Compound & Space group & Functional & Result \\
\hline
Cu$_2$SO$_4$ & C2/c, No. 15 & DFT (r2SCAN) & main component V$_{zz}$ of the EFG tensor at Cu -5.83 ×10²¹ V/m²; quadrupole asymmetry parameter for copper 0.17; unsigned quadrupole coupling constant (QCC) of Cu 31.0 MHz; max. NQR freq. (Cu) 15.6 MHz; main component V$_{zz}$ of the EFG tensor at S -0.80 ×10²¹ V/m²; quadrupole asymmetry parameter for sulfur 0.30 \\
YCoP & P6$_3$/mmc, No. 194 & DFT (r2SCAN) & main component V$_{zz}$ of the EFG tensor at Co 3.53 ×10²¹ V/m²; quadrupole asymmetry parameter for cobalt 0.00; unsigned quadrupole coupling constant (QCC) of Co 35.9 MHz; max. NQR freq. (Co) 7.69 MHz; main component V$_{zz}$ of the EFG tensor at P 1.95 ×10²¹ V/m²; quadrupole asymmetry parameter for phosphorus 0.00 \\
AgZn$_3$Al$_2$ & Pmc2$_1$, No. 26 & DFT (r2SCAN) & main component V$_{zz}$ of the EFG tensor at Ag 1.99 ×10²¹ V/m²; quadrupole asymmetry parameter for silver 0.81 \\
CsHgScBr$_6$ & P312, No. 149 & r²SCAN+rVV10 & main component V$_{zz}$ of the EFG tensor at Cs -5.23 ×10²¹ V/m²; quadrupole asymmetry parameter for cesium 0.00; unsigned quadrupole coupling constant (QCC) of Cs 0.434 MHz; max. NQR freq. (Cs) 0.093 MHz; main component V$_{zz}$ of the EFG tensor at Sc -0.38 ×10²¹ V/m²; quadrupole asymmetry parameter for scandium 0.00 \\
KBiP2S6 & P21 & DFT (r2SCAN) & main component V$_{zz}$ of the EFG tensor at K 0.35 ×10²¹ V/m²; quadrupole asymmetry parameter for potassium 0.86; unsigned quadrupole coupling constant (QCC) of K 0.509 MHz; max. NQR freq. (K) 0.284 MHz; main component V$_{zz}$ of the EFG tensor at Bi -12.5 ×10²¹ V/m²; quadrupole asymmetry parameter for bismuth 0.63 \\
SrAg$_3$Si & P4/nmm, No. 129 & DFT (r2SCAN) & main component V$_{zz}$ of the EFG tensor at Sr 0.77 ×10²¹ V/m²; quadrupole asymmetry parameter for strontium 0.00; unsigned quadrupole coupling constant (QCC) of Sr 5.65 MHz; max. NQR freq. (Sr) 0.942 MHz; main component V$_{zz}$ of the EFG tensor at Si 1.62 ×10²¹ V/m²; quadrupole asymmetry parameter for silicon 0.00 \\
C$_{13}$H$_9$ClN$_2$O$_4$ & P$\bar{1}$, No. 2 & r²SCAN+rVV10 & main component V$_{zz}$ of the EFG tensor at Cl 35.2 ×10²¹ V/m²; quadrupole asymmetry parameter for chlorine 0.09; unsigned quadrupole coupling constant (QCC) of Cl 69.5 MHz; max. NQR freq. (Cl) 34.8 MHz \\
Be$_3$(PO$_4$)$_2$·2H$_2$O & C2/c, No. 15 & DFT (r2SCAN) & main component V$_{zz}$ of the EFG tensor at P 2.90 ×10²¹ V/m²; quadrupole asymmetry parameter for phosphorus 0.35 \\
Hf$_6$ZnAl$_2$ & P$\bar{6}$2m, No. 189 & DFT (r2SCAN) & main component V$_{zz}$ of the EFG tensor at Zn 4.32 ×10²¹ V/m²; quadrupole asymmetry parameter for zinc 0.00; unsigned quadrupole coupling constant (QCC) of Zn 12.8 MHz; max. NQR freq. (Zn) 3.83 MHz; main component V$_{zz}$ of the EFG tensor at Al 3.37 ×10²¹ V/m²; quadrupole asymmetry parameter for aluminum 0.00 \\
NaIn$_5$Br$_6$ & C2/m, No. 12 & r²SCAN+rVV10 & main component V$_{zz}$ of the EFG tensor at Na 0.90 ×10²¹ V/m²; quadrupole asymmetry parameter for sodium 0.30; unsigned quadrupole coupling constant (QCC) of Na 2.26 MHz; max. NQR freq. (Na) 1.15 MHz \\
CaPbZnCl$_6$ & P$\bar{3}$1c, No. 163 & r²SCAN+rVV10 & main component V$_{zz}$ of the EFG tensor at Ca 0.96 ×10²¹ V/m²; quadrupole asymmetry parameter for calcium 0.00; unsigned quadrupole coupling constant (QCC) of Ca 0.946 MHz; max. NQR freq. (Ca) 0.203 MHz; main component V$_{zz}$ of the EFG tensor at Pb 0.22 ×10²¹ V/m²; quadrupole asymmetry parameter for lead 0.00 \\
CaCu$_6$Ga$_6$ & Immm, No. 71 & DFT (r2SCAN) & main component V$_{zz}$ of the EFG tensor at Ca -0.79 ×10²¹ V/m²; quadrupole asymmetry parameter for calcium 0.02; unsigned quadrupole coupling constant (QCC) of Ca 0.776 MHz; max. NQR freq. (Ca) 0.166 MHz \\
LiGaMo$_2$O$_8$ & P$\bar{1}$, No. 2 & DFT (r2SCAN) & main component V$_{zz}$ of the EFG tensor at Li -0.074 ×10²¹ V/m²; quadrupole asymmetry parameter for lithium 0.84; unsigned quadrupole coupling constant (QCC) of Li 0.072 MHz; max. NQR freq. (Li) 0.040 MHz; main component V$_{zz}$ of the EFG tensor at Ga -2.44 ×10²¹ V/m²; quadrupole asymmetry parameter for gallium 0.72 \\
KPb$_2$YI$_8$ & P2/m, No. 10 & r²SCAN+rVV10 & main component V$_{zz}$ of the EFG tensor at Y 1.83 ×10²¹ V/m²; quadrupole asymmetry parameter for yttrium 0.70 \\
SrW$_2$Si$_2$C & P4/mmm, No. 123 & DFT (r2SCAN) & main component V$_{zz}$ of the EFG tensor at Si 1.28 ×10²¹ V/m²; quadrupole asymmetry parameter for silicon 0.00; main component V$_{zz}$ of the EFG tensor at C 2.69 ×10²¹ V/m²; quadrupole asymmetry parameter for carbon 0.00 \\
Tl$_4$CrI$_6$ & P4/mnc, No. 128 & r²SCAN+U+rVV10 & main component V$_{zz}$ of the EFG tensor at Tl -3.97 ×10²¹ V/m²; quadrupole asymmetry parameter for thallium 0.92; main component V$_{zz}$ of the EFG tensor at Cr 7.12 ×10²¹ V/m²; quadrupole asymmetry parameter for chromium 0.00; unsigned quadrupole coupling constant (QCC) of Cr 25.8 MHz; max. NQR freq. (Cr) 12.9 MHz \\
SrCaMnWO$_6$ & F$\bar{4}$3m, No. 216 & r²SCAN+U & main component V$_{zz}$ of the EFG tensor at W -0.047 ×10²¹ V/m²; quadrupole asymmetry parameter for tungsten 0.00; main component V$_{zz}$ of the EFG tensor at O -0.82 ×10²¹ V/m²; quadrupole asymmetry parameter for oxygen 0.62; unsigned quadrupole coupling constant (QCC) of O 0.510 MHz; max. NQR freq. (O) 0.144 MHz \\
La2CoNi & Amm2 & DFT (r2SCAN) & main component V$_{zz}$ of the EFG tensor at Co 1.80 ×10²¹ V/m²; quadrupole asymmetry parameter for cobalt 0.83; unsigned quadrupole coupling constant (QCC) of Co 18.3 MHz; max. NQR freq. (Co) 3.63 MHz; main component V$_{zz}$ of the EFG tensor at Ni -3.26 ×10²¹ V/m²; quadrupole asymmetry parameter for nickel 0.97 \\
Y$_2$O$_2$(CN$_2$) & P$\bar{3}$m1, No. 164 & DFT (r2SCAN) & main component V$_{zz}$ of the EFG tensor at Y 5.82 ×10²¹ V/m²; quadrupole asymmetry parameter for yttrium 0.00; main component V$_{zz}$ of the EFG tensor at C -4.22 ×10²¹ V/m²; quadrupole asymmetry parameter for carbon 0.00; main component V$_{zz}$ of the EFG tensor at O -0.72 ×10²¹ V/m²; quadrupole asymmetry parameter for oxygen 0.00 \\
CoNiGa$_2$ & Cmcm, No. 63 & DFT (r2SCAN) & main component V$_{zz}$ of the EFG tensor at Co -0.27 ×10²¹ V/m²; quadrupole asymmetry parameter for cobalt 0.19; unsigned quadrupole coupling constant (QCC) of Co 2.76 MHz; max. NQR freq. (Co) 0.590 MHz; main component V$_{zz}$ of the EFG tensor at Ni -0.19 ×10²¹ V/m²; quadrupole asymmetry parameter for nickel 0.77 \\
ilmenite-type MgSnO$_3$ & R$\bar{3}$, No. 148 & DFT (r2SCAN) & main component V$_{zz}$ of the EFG tensor at O -6.20 ×10²¹ V/m²; quadrupole asymmetry parameter for oxygen 0.64; unsigned quadrupole coupling constant (QCC) of O 3.84 MHz; max. NQR freq. (O) 1.08 MHz \\
SrFe$_2$AsN & Cmcm, No. 63 & DFT (r2SCAN) & main component V$_{zz}$ of the EFG tensor at As -6.02 ×10²¹ V/m²; quadrupole asymmetry parameter for arsenic 0.72; unsigned quadrupole coupling constant (QCC) of As 45.3 MHz; max. NQR freq. (As) 24.5 MHz; main component V$_{zz}$ of the EFG tensor at N -0.95 ×10²¹ V/m²; quadrupole asymmetry parameter for nitrogen 0.06 \\
Sr$_2$GeBr$_6$ & P2$_1$/c, No. 14 & r²SCAN+rVV10 & main component V$_{zz}$ of the EFG tensor at Sr -3.21 ×10²¹ V/m²; quadrupole asymmetry parameter for strontium 0.38; unsigned quadrupole coupling constant (QCC) of Sr 23.7 MHz; max. NQR freq. (Sr) 3.90 MHz; main component V$_{zz}$ of the EFG tensor at Ge 1.95 ×10²¹ V/m²; quadrupole asymmetry parameter for germanium 0.90 \\
Y$_2$ScAl & Imm2, No. 44 & DFT (r2SCAN) & main component V$_{zz}$ of the EFG tensor at Sc 3.25 ×10²¹ V/m²; quadrupole asymmetry parameter for scandium 0.02; unsigned quadrupole coupling constant (QCC) of Sc 17.3 MHz; max. NQR freq. (Sc) 3.71 MHz; main component V$_{zz}$ of the EFG tensor at Al 0.39 ×10²¹ V/m²; quadrupole asymmetry parameter for aluminum 0.80 \\